Computed values

formula	system	theory	remark	result
amorphous W39Si23N38 with one W atom replaced by Cu	mean across local environments, one per site	r²SCAN	not checked against measurements; a learned potential made the glass; sites were chosen for an easy hop of the host's atom	barrier to hop into a neighbouring W vacancy 0.91 eV
Cu on W's site in amorphous Ru46W28N26	mean over sites	PBEsol on r²SCAN geometries	not checked against measurements; a learned potential made the glass; some hops end in hardly any well; only 2 sites gave a value; sites were chosen for an easy hop of the host's atom	barrier to hop into a neighbouring W vacancy 0.54 eV; activation energy of the vacancy hop relative to W's own (barrier difference less binding) -0.55 eV
amorphous WN with one W atom replaced by Na	mean across local environments, one per site	r²SCAN	not checked against measurements; a learned potential made the glass; only 1 site gave a value; sites were chosen for an easy hop of the host's atom	barrier to hop into a neighbouring W vacancy 0.15 eV; activation energy of the vacancy hop relative to W's own (barrier difference less binding) -1.24 eV
Au on W's site in amorphous W2C	mean over sites	PBEsol on r²SCAN geometries	not checked against measurements; a learned potential made the glass; some hops end in hardly any well; only 2 sites gave a value; sites were chosen for an easy hop of the host's atom	barrier to hop into a neighbouring W vacancy 0.55 eV
amorphous WN with one W atom replaced by Sb	mean across local environments, one per site	RPBE on r²SCAN geometries	not checked against measurements; a learned potential made the glass; only 2 sites gave a value; sites were chosen for an easy hop of the host's atom	barrier to hop into a neighbouring W vacancy 0.71 eV
Al on W's site in amorphous W2N	mean over sites	PBEsol on r²SCAN geometries	not checked against measurements; a learned potential made the glass; some hops end in hardly any well; some hops don't start from their lowest state; sites were chosen for an easy hop of the host's atom	barrier to hop into a neighbouring W vacancy 0.78 eV; activation energy of the vacancy hop relative to W's own (barrier difference less binding) -0.82 eV
amorphous W36Si14N50 with one W atom replaced by Rh	mean across local environments, one per site	RPBE on r²SCAN geometries	not checked against measurements; a learned potential made the glass; other atoms move most in some hops; the glass settled further at some sites; sites were chosen for an easy hop of the host's atom	barrier to hop into a neighbouring W vacancy 0.95 eV
amorphous W2N with one W atom replaced by Be	mean across local environments, one per site	RPBE on r²SCAN geometries	not checked against measurements; a learned potential made the glass; some hops end in hardly any well; sites were chosen for an easy hop of the host's atom	barrier to hop into a neighbouring W vacancy 0.78 eV